formula & space group & system & functional & remark & calculated E$_{g}$^dir [eV] \\
\hline
CuAgCdGeSe$_{2}$Te$_{2}$ & P1 & -2% axial strain in the [010] direction & LDA & doubtful: the gap is so narrow that the bands may be crossed or inverted & 0.075 \\